First-principles data

Formula & Space group & Functional & Elastic stiffness constant C44 [GPa] & Poisson's ratio (Voigt–Reuss–Hill average) & Speed of sound (longitudinal, polycrystalline) [km/s] & Polycrystalline transverse sound velocity [km/s] & Debye temperature (elastic) [K] \\
\hline
ordered Mg0.2Zn0.8O & R-3m & PBE & 57.01 & 0.318 & 6.478 & 3.348 & 516.5 \\
InAlO3 & R3 & SevenNet-l3i5 (machine-learned potential) & 52.83 & 0.278 & 6.638 & 3.683 & 539.8 \\